First-principles data

compound; space group; theory; result
triclinic AsS5F; P1, #1; r2SCAN+rVV10; "number of 2p electrons per fluorine atom in filled states 5.4; occupied F 2p band centre relative to the VBM -5.93 eV"
monoclinic Cr4Tb3LaO12; Pm, #6; r2SCAN+U; "number of 5d electrons per lanthanum atom in filled states 1.2; occupied La 5d band centre relative to the VBM -3.74 eV; number of 4f electrons per lanthanum atom in filled states 0.2; occupied La 4f band centre relative to the VBM -2.62 eV; number of 5d electrons per terbium atom in filled states 1.2; occupied Tb 5d band centre relative to the VBM -3.74 eV"
rhombohedral InTlLi2Cl6; R-3, #148; r2SCAN+rVV10; "number of 3p electrons per chlorine atom in filled states 5.5; occupied Cl 3p band centre relative to the VBM -1.61 eV"
monoclinic SnZn5Au6; P2/m, #10; r2SCAN meta-GGA; "number of 5p electrons per tin atom in filled states 3.3; mean energy of the filled tin 5p states measured from the Fermi level -4.12 eV"
orthorhombic TiO7I2; Cmc2_1, #36; r2SCAN+rVV10; "number of 3d electrons per titanium atom in filled states 2.0; occupied Ti 3d band centre relative to the VBM -3.23 eV; number of 5p electrons per iodine atom in filled states 2.2; occupied I 5p band centre relative to the VBM -5.40 eV; number of 2p electrons per oxygen atom in filled states 4.9; occupied O 2p band centre relative to the VBM -2.65 eV"
Li4RuSbO6; C2; r2SCAN meta-GGA; "number of 2p electrons per oxygen atom in filled states 5.1; occupied O 2p band centre relative to the VBM -4.54 eV"
tetragonal Nb5Si2P; I4/mcm, #140; r2SCAN meta-GGA; "number of 4d electrons per niobium atom in filled states 4.4; mean energy of the filled niobium 4d states measured from the Fermi level -2.85 eV; number of 3p electrons per silicon atom in filled states 2.8; mean energy of the filled silicon 3p states measured from the Fermi level -4.26 eV; number of 3p electrons per phosphorus atom in filled states 3.5; mean energy of the filled phosphorus 3p states measured from the Fermi level -4.94 eV"
cubic PtNi7; Fm-3m, #225; r2SCAN meta-GGA; "number of 3d electrons per nickel atom in filled states 8.8; mean energy of the filled nickel 3d states measured from the Fermi level -2.24 eV; number of 5d electrons per platinum atom in filled states 9.0; mean energy of the filled platinum 5d states measured from the Fermi level -4.37 eV"